At the PBEsol+D3 level, ordered Mg0.2Hg0.2Zn0.6Se in No. 160 shows a CBM effective mass of 0.07 m_0. At the r2SCAN+D3(BJ) level, epsilon-InSe in P-6m2 (+1.5% uniaxial strain along [11-20], other dimensions held) shows a lowest zone-centre optic mode frequency (negative when imaginary) of 16.46 1/cm. According to PET-OMAD-S (machine-learned potential), Ag5Pt in No. 123 has a formation enthalpy of 0.0 eV atom⁻¹. According to BEEF-vdW, ZrSi2C3 in Imm2 has a formation enthalpy of -0.1 eV atom⁻¹.